PBEsol run on WPt₂Ni, (100)-oriented slab, thickness ≈ 10 Å, indexed as {110} in the underlying tetragonal cell, Co substituted for the outermost Ni finished: average nearest-neighbour interatomic distance = 2.596 Å, vertical height h between the lowest and highest atoms = 7.594 Å, shortest interatomic distance between a substituted site and the remainder of the film = 2.469 Å
rVV10 run on orthorhombic NdTe₃ (Cmcm), atomically thin sheet, layer count 2 finished: average nearest-neighbour interatomic distance = 3.200 Å, vertical height h between the lowest and highest atoms = 22.64 Å, mean layer spacing = 13.21 Å
r2SCAN run on cubic CaZn(110) surface (Pm3̄m), 10.2 Å thin film finished: average nearest-neighbour interatomic distance = 3.023 Å, slab thickness between the outermost nuclei = 7.998 Å, shortest interatomic contact = 3.004 Å
PBEsol run on tetragonal ScFe₄As₂(001) surface (P4₂/mnm), 9.3 Å thin film finished: average nearest-neighbour interatomic distance = 2.404 Å, slab thickness between the outermost nuclei = 7.917 Å, shortest interatomic contact = 2.299 Å
r2SCAN run on Pd2Si (Fm-3m), (311) surface, 11.9 Å film finished: average nearest-neighbour interatomic distance = 2.403 Å, slab thickness between the outermost nuclei = 10.85 Å, shortest interatomic contact = 2.322 Å
r2SCAN run on monoclinic Sc₅HfN₆(010) surface (C2/m), 4.7 Å thin film finished: average nearest-neighbour interatomic distance = 2.184 Å, slab thickness between the outermost nuclei = 3.020 Å, shortest interatomic contact = 2.169 Å
PBEsol run on BaZrN₂, (100)-oriented slab, thickness of about 10 Å, with substitution of the outermost Ba by Pb finished: average nearest-neighbour interatomic distance = 2.167 Å, vertical height h between the lowest and highest atoms = 8.039 Å, shortest interatomic distance between a substituted site and the remainder of the film = 2.222 Å
r2SCAN run on anticotunnite Mg₂Si(001) surface, 4.0 Å thin film finished: average nearest-neighbour interatomic distance = 2.629 Å, slab thickness between the outermost nuclei = 2.148 Å, shortest interatomic contact = 2.629 Å
HSE06+D3 run on GaTe (R-3m), sheet, 1 layer finished: average nearest-neighbour interatomic distance = 2.554 Å, vertical height h between the lowest and highest atoms = 4.941 Å, unit-cell parameter a = 4.084 Å
HSE06 run on monoclinic Ga₂NP(010) surface (Cm), 5.3 Å thin film finished: average nearest-neighbour interatomic distance = 2.009 Å, slab thickness between the outermost nuclei = 4.293 Å, shortest interatomic contact = 1.851 Å
r2SCAN run on Mn2Ge (I4/mmm), (001) surface, 12.3 Å film finished: average nearest-neighbour interatomic distance = 2.591 Å, slab thickness between the outermost nuclei = 10.81 Å, shortest interatomic contact = 2.557 Å
r2SCAN run on trigonal RbHgBiBr₆(112̄0) surface (P312), 3.7 Å thin film finished: average nearest-neighbour interatomic distance = 2.749 Å, slab thickness between the outermost nuclei = 3.561 Å, shortest interatomic contact = 2.470 Å